Computed values

[optB88-vdW//r2SCAN+rVV10] H-terminated Si(100)-(2×1), one H per surface dimer atom, reaction Ge2H6 → GeH2(GeH3)* + H* (opening one of the surface's Si-Si bonds), 1.18 nm² supercell (remark: r2SCAN+rVV10 missed its lab check on barriers): activation barrier (from the adsorbed state) = 2.13 eV, transition-state energy (relative to the separated reactants) = 1.67 eV
[ωB97M-V//r2SCAN+rVV10] amorphous SiO2 with 4.1 OH per nm², etch step (*O)2SiF2 + HF(g) → (*O)SiF3 + *OH (HF breaking the Si-O back bond, with a neighbouring group of the surface as the proton's relay; once the site has reacted with 1 HF), at a site where one Si atom starts bonded to F at 1.57, F at 1.58, O at 1.59, O at 1.61 Å, 1.45 nm² cell (remark: r2SCAN+rVV10 missed its lab check on barriers; a lower path may exist; one patch of a glass that a learned potential made; one site of one small amorphous model; the surface is metastable, as it has a lower form): activation barrier (from the adsorbed state) = 2.11 eV, transition-state energy (relative to the separated reactants) = 1.51 eV, reverse barrier = 1.93 eV
[HSE06-D3(BJ)//r2SCAN+rVV10 with a CCSD(T) cluster correction] Cl-covered Si0.5Ge0.5(001)-2×1, coherently strained to Si (−2.0% in-plane strain), reaction H(g) + Cl* → HCl(g) (abstraction by a radical) at a surface Si atom, 2.36 nm² surface cell (remark: r2SCAN+rVV10 missed its lab check on barriers; one random arrangement of the alloy): activation barrier (from the adsorbed state) = 0.51 eV, transition-state energy (relative to the separated reactants) = 0.50 eV, reverse barrier (from the adsorbed products) = 1.11 eV, overall barrier (largest rise from any state to a later one, desorption included) = 0.51 eV
[optB88-vdW//r2SCAN+rVV10] OH/NH-covered β-Si3N4(0001), with 6.0 OH nm⁻² and 6.0 NH nm⁻², reaction aniline → NHPh* + H* (by N-H scission, opening one of the surface's Si-N bonds), 1.50 nm² supercell (remark: r2SCAN+rVV10 missed its lab check on barriers; the slab has a lower form): activation barrier (from the adsorbed state) = 2.80 eV, transition-state energy (relative to the separated reactants) = 1.94 eV
[rev-vdW-DF2//r2SCAN+rVV10] W(110) (clean surface), reaction SiMe3(OMe) → SiMe3* + OMe* (SiMe3(OMe) = methoxytrimethylsilane), 1.13 nm² supercell (remark: r2SCAN+rVV10 missed its lab check on barriers): activation barrier (from the adsorbed state) = 0.46 eV, transition-state energy (relative to the separated reactants) = -0.37 eV
[r2SCAN+rVV10] a-HfO2 with an OH site density of 6.7 sites/nm², reaction OH* + CF3C2H4SH → C3H4F3S* + H2O, 1.19 nm² supercell (remark: this method missed its lab check on barriers; one patch of a glass that a learned potential made): activation barrier (from the adsorbed state) = 0.14 eV, transition-state energy (relative to the separated reactants) = -1.04 eV
[r2SCAN+rVV10] TiN(100) (clean surface), reaction Mo(C6H6)2 → C12H11Mo* + H* (by C-H scission, on the surface's metal atoms), 1.16 nm² supercell (remark: this method missed its lab check on barriers): activation barrier (from the adsorbed state) = 1.23 eV
[r2SCAN+rVV10] clean Ru(0001) slab, etch step O2(g) → 2 O (each on 3 Ru) (O2 breaking its O-O bond), 1.01 nm² surface cell (remark: not checked against measurements; no saddle was found): activation barrier (from the start of the path) = 0.00 eV